{"formula": "excess Al atom in non-crystalline Ru₃₇Ta₃₇N₂₆", "case": "starting positions at the largest voids, after relaxation, mean over sites", "xc": "PBEsol on r²SCAN geometries", "remark": "the same calculation in r2SCAN missed its lab check; a learned potential made the glass; single hops understate the barrier to diffusion", "lowest hopping barrier (single jump) [eV]": 1.29, "dissolution energy at the saddle point of the lowest-barrier hop, relative to bulk Al [eV]": 1.28}
{"formula": "excess Mo atom in non-crystalline Ru₄₆W₂₈N₂₆", "case": "starting positions at the largest voids, after relaxation, mean over sites", "xc": "RPBE on r²SCAN geometries", "remark": "the same calculation in r2SCAN missed its lab check; a learned potential made the glass; other atoms move most in some hops; some hops don't start from their lowest state; single hops understate the barrier to diffusion", "lowest hopping barrier (single jump) [eV]": 1.09, "dissolution energy at the saddle point of the lowest-barrier hop, relative to bulk Mo [eV]": 1.51}
{"formula": "an extra P atom in amorphous Ta4N5", "case": "relaxed from the largest voids, mean over sites", "xc": "PBEsol on r²SCAN geometries", "remark": "the same calculation in r2SCAN missed its lab check; a learned potential made the glass; some hops don't start from their lowest state; some hops end in hardly any well; single hops understate the barrier to diffusion", "lowest hopping barrier (single jump) [eV]": 1.87, "dissolution energy at the saddle point of the lowest-barrier hop, relative to bulk P [eV]": 1.25}
{"formula": "excess Si atom in non-crystalline TiSi", "case": "starting positions at the largest voids, after relaxation, mean over sites", "xc": "RPBE on r²SCAN geometries", "remark": "the same calculation in r2SCAN missed its lab check; a learned potential made the glass; single hops understate the barrier to diffusion", "lowest hopping barrier (single jump) [eV]": 0.88, "dissolution energy at the saddle point of the lowest-barrier hop, relative to bulk Si [eV]": 1.21}
{"formula": "excess Si atom in non-crystalline MoN", "case": "starting positions at the largest voids, after relaxation, mean over sites", "xc": "r²SCAN", "remark": "this method missed its lab check; a learned potential made the glass; some hops end in hardly any well; single hops understate the barrier to diffusion", "lowest hopping barrier (single jump) [eV]": 1.71, "dissolution energy at the saddle point of the lowest-barrier hop, relative to bulk Si [eV]": 1.56}
{"formula": "an extra Ir atom in amorphous Pd80Si20", "case": "relaxed from the largest voids, mean over sites", "xc": "PBEsol on r²SCAN geometries", "remark": "the same calculation in r2SCAN missed its lab check; a learned potential made the glass; some hops end in hardly any well; single hops understate the barrier to diffusion", "lowest hopping barrier (single jump) [eV]": 1.17}
{"formula": "excess Ag atom in non-crystalline WSi₂", "case": "starting positions at the largest voids, after relaxation, mean over sites", "xc": "RPBE on r²SCAN geometries", "remark": "the same calculation in r2SCAN missed its lab check; a learned potential made the glass; other atoms move most in some hops; single hops understate the barrier to diffusion", "lowest hopping barrier (single jump) [eV]": 1.38, "dissolution energy at the saddle point of the lowest-barrier hop, relative to bulk Ag [eV]": 2.11}
{"formula": "excess Bi atom in non-crystalline Pd₇₈Cu₆Si₁₆", "case": "starting positions at the largest voids, after relaxation, mean over sites", "xc": "PBEsol on r²SCAN geometries", "remark": "the same calculation in r2SCAN missed its lab check; a learned potential made the glass; single hops understate the barrier to diffusion", "lowest hopping barrier (single jump) [eV]": 1.16}
{"formula": "excess Ir atom in non-crystalline Ta₃₆Si₁₄N₅₀", "case": "starting positions at the largest voids, after relaxation, mean over sites", "xc": "RPBE on r²SCAN geometries", "remark": "the same calculation in r2SCAN missed its lab check; a learned potential made the glass; the glass settled further at some sites; single hops understate the barrier to diffusion", "lowest hopping barrier (single jump) [eV]": 1.60, "dissolution energy at the saddle point of the lowest-barrier hop, relative to bulk Ir [eV]": 2.07}
{"formula": "an extra Rh atom in amorphous Ni50Zr50", "case": "relaxed from the largest voids, mean over sites", "xc": "PBEsol on r²SCAN geometries", "remark": "the same calculation in r2SCAN missed its lab check; a learned potential made the glass; single hops understate the barrier to diffusion", "lowest hopping barrier (single jump) [eV]": 0.89}
{"formula": "excess Ga atom in non-crystalline Ti₃₇Al₂₇C₃₆", "case": "starting positions at the largest voids, after relaxation, mean over sites", "xc": "PBEsol on r²SCAN geometries", "remark": "the same calculation in r2SCAN missed its lab check; a learned potential made the glass; some hops don't start from their lowest state; single hops understate the barrier to diffusion", "lowest hopping barrier (single jump) [eV]": 1.05, "dissolution energy at the saddle point of the lowest-barrier hop, relative to bulk Ga [eV]": 1.22}
{"formula": "excess Li atom in non-crystalline Ta₃₆Si₁₄N₅₀", "case": "starting positions at the largest voids, after relaxation, mean over sites", "xc": "PBEsol on r²SCAN geometries", "remark": "the same calculation in r2SCAN missed its lab check; a learned potential made the glass; the glass settled further at some sites; other atoms move most in some hops; single hops understate the barrier to diffusion", "lowest hopping barrier (single jump) [eV]": 1.49, "dissolution energy at the saddle point of the lowest-barrier hop, relative to bulk Li [eV]": 0.25}
{"formula": "excess Ru atom in non-crystalline Ta₃₉Al₁₄N₄₇", "case": "starting positions at the largest voids, after relaxation, mean over sites", "xc": "RPBE on r²SCAN geometries", "remark": "the same calculation in r2SCAN missed its lab check; a learned potential made the glass; single hops understate the barrier to diffusion", "lowest hopping barrier (single jump) [eV]": 1.09, "dissolution energy at the saddle point of the lowest-barrier hop, relative to bulk Ru [eV]": 2.70}
{"formula": "excess Na atom in non-crystalline Ta₅₀Si₂₀N₃₀", "case": "starting positions at the largest voids, after relaxation, mean over sites", "xc": "PBEsol on r²SCAN geometries", "remark": "the same calculation in r2SCAN missed its lab check; a learned potential made the glass; some hops don't start from their lowest state; single hops understate the barrier to diffusion", "lowest hopping barrier (single jump) [eV]": 1.88, "dissolution energy at the saddle point of the lowest-barrier hop, relative to bulk Na [eV]": 3.29}
{"formula": "excess Cu atom in non-crystalline TaN", "case": "starting positions at the largest voids, after relaxation, mean over sites", "xc": "PBEsol on r²SCAN geometries", "remark": "the same calculation in r2SCAN missed its lab check; a learned potential made the glass; single hops understate the barrier to diffusion", "lowest hopping barrier (single jump) [eV]": 1.71, "dissolution energy at the saddle point of the lowest-barrier hop, relative to bulk Cu [eV]": 2.49}
{"formula": "excess Mo atom in non-crystalline MoN", "case": "starting positions at the largest voids, after relaxation, mean over sites", "xc": "RPBE on r²SCAN geometries", "remark": "the same calculation in r2SCAN missed its lab check; a learned potential made the glass; some hops don't start from their lowest state; single hops understate the barrier to diffusion", "lowest hopping barrier (single jump) [eV]": 1.09, "dissolution energy at the saddle point of the lowest-barrier hop, relative to bulk Mo [eV]": 1.79}
{"formula": "excess Ir atom in non-crystalline W₄N", "case": "starting positions at the largest voids, after relaxation, mean over sites", "xc": "r²SCAN", "remark": "this method missed its lab check; a learned potential made the glass; single hops understate the barrier to diffusion", "lowest hopping barrier (single jump) [eV]": 1.97, "dissolution energy at the saddle point of the lowest-barrier hop, relative to bulk Ir [eV]": 2.03}
{"formula": "excess Nb atom in non-crystalline Ta₃₆Si₁₄N₅₀", "case": "starting positions at the largest voids, after relaxation, mean over sites", "xc": "RPBE on r²SCAN geometries", "remark": "the same calculation in r2SCAN missed its lab check; a learned potential made the glass; the glass settled further at some sites; some hops end in hardly any well; single hops understate the barrier to diffusion", "lowest hopping barrier (single jump) [eV]": 1.46, "dissolution energy at the saddle point of the lowest-barrier hop, relative to bulk Nb [eV]": 1.44}
{"formula": "excess Nb atom in non-crystalline W₂N", "case": "starting positions at the largest voids, after relaxation, mean over sites", "xc": "RPBE on r²SCAN geometries", "remark": "the same calculation in r2SCAN missed its lab check; a learned potential made the glass; other atoms move most in some hops; the glass settled further at some sites; single hops understate the barrier to diffusion", "lowest hopping barrier (single jump) [eV]": 1.45, "dissolution energy at the saddle point of the lowest-barrier hop, relative to bulk Nb [eV]": 1.09}
{"formula": "an extra Rh atom in amorphous W50Si20N30", "case": "relaxed from the largest voids, mean over sites", "xc": "r²SCAN", "remark": "this method missed its lab check; a learned potential made the glass; single hops understate the barrier to diffusion", "lowest hopping barrier (single jump) [eV]": 1.42, "dissolution energy at the saddle point of the lowest-barrier hop, relative to bulk Rh [eV]": 1.53}
{"formula": "excess Si atom in non-crystalline Ta₅₀N₃₂O₁₈", "case": "starting positions at the largest voids, after relaxation, mean over sites", "xc": "RPBE on r²SCAN geometries", "remark": "the same calculation in r2SCAN missed its lab check; a learned potential made the glass; the glass settled further at some sites; single hops understate the barrier to diffusion", "lowest hopping barrier (single jump) [eV]": 1.25, "dissolution energy at the saddle point of the lowest-barrier hop, relative to bulk Si [eV]": 1.98}
{"formula": "excess Pd atom in non-crystalline Ru₅₀Ta₅₀", "case": "starting positions at the largest voids, after relaxation, mean over sites", "xc": "RPBE on r²SCAN geometries", "remark": "the same calculation in r2SCAN missed its lab check; a learned potential made the glass; other atoms move most in some hops; single hops understate the barrier to diffusion", "lowest hopping barrier (single jump) [eV]": 0.92}
{"formula": "excess Ag atom in non-crystalline Ti₃₅Al₁₅N₅₀", "case": "starting positions at the largest voids, after relaxation, mean over sites", "xc": "RPBE on r²SCAN geometries", "remark": "the same calculation in r2SCAN missed its lab check; a learned potential made the glass; single hops understate the barrier to diffusion", "lowest hopping barrier (single jump) [eV]": 1.49, "dissolution energy at the saddle point of the lowest-barrier hop, relative to bulk Ag [eV]": 3.37}
{"formula": "excess W atom in non-crystalline TaB₂", "case": "starting positions at the largest voids, after relaxation, mean over sites", "xc": "PBEsol on r²SCAN geometries", "remark": "the same calculation in r2SCAN missed its lab check; a learned potential made the glass; the glass settled further at some sites; other atoms move most in some hops; single hops understate the barrier to diffusion", "lowest hopping barrier (single jump) [eV]": 2.96, "dissolution energy at the saddle point of the lowest-barrier hop, relative to bulk W [eV]": 3.25}